DFT results

- BaMgAu (space group P4/nmm): DFT-r2SCAN elastic tensor component C33 11.14 GPa, elastic tensor component C44 13.61 GPa, polycrystalline Poisson's ratio ν (Hill average) 0.269, longitudinal wave speed c_L in a polycrystal 2.145 km s⁻¹, polycrystalline transverse sound velocity 1.206 km s⁻¹, Debye temperature derived from elastic moduli 127.8 K
- Ir3Pt4Cu (space group P4/mmm), on the lattice of Co3Pt4Cu: DFT-PBEsol elastic tensor component C33 580.4 GPa, elastic tensor component C44 234.3 GPa, polycrystalline Poisson's ratio ν (Hill average) 0.337, longitudinal wave speed c_L in a polycrystal 5.530 km s⁻¹, polycrystalline transverse sound velocity 2.746 km s⁻¹, Debye temperature derived from elastic moduli 389.8 K
- MgYRh2Ga2 (space group P-3m1): DFT-r2SCAN elastic tensor component C33 140.4 GPa, elastic tensor component C44 57.73 GPa, polycrystalline Poisson's ratio ν (Hill average) 0.282, longitudinal wave speed c_L in a polycrystal 5.029 km s⁻¹, polycrystalline transverse sound velocity 2.773 km s⁻¹, Debye temperature derived from elastic moduli 353.9 K
- TiSnTaSe6 (space group P3m1): r2SCAN+rVV10 elastic tensor component C33 38.34 GPa, elastic tensor component C44 11.21 GPa, polycrystalline Poisson's ratio ν (Hill average) 0.236
- Hf4MnPd3 (space group P4/mmm): DFT-r2SCAN elastic tensor component C33 222.0 GPa, elastic tensor component C44 46.95 GPa, polycrystalline Poisson's ratio ν (Hill average) 0.380, longitudinal wave speed c_L in a polycrystal 4.126 km s⁻¹, polycrystalline transverse sound velocity 1.813 km s⁻¹, Debye temperature derived from elastic moduli 235.1 K
- PAt3 (space group R-3), on the lattice of AsAt3: rev-vdW-DF2 elastic tensor component C33 11.52 GPa, elastic tensor component C44 7.40 GPa, polycrystalline Poisson's ratio ν (Hill average) 0.073
- Mo8Pd (space group I4/mmm): DFT-PBEsol elastic tensor component C33 420.0 GPa, elastic tensor component C44 85.14 GPa, polycrystalline Poisson's ratio ν (Hill average) 0.360, longitudinal wave speed c_L in a polycrystal 5.932 km s⁻¹, polycrystalline transverse sound velocity 2.773 km s⁻¹, Debye temperature derived from elastic moduli 374.1 K
- Pd4NiAuIn6 (space group I4/mmm): DFT-r2SCAN elastic tensor component C33 150.3 GPa, elastic tensor component C44 43.86 GPa, polycrystalline Poisson's ratio ν (Hill average) 0.392, longitudinal wave speed c_L in a polycrystal 3.864 km s⁻¹, polycrystalline transverse sound velocity 1.630 km s⁻¹, Debye temperature derived from elastic moduli 211.3 K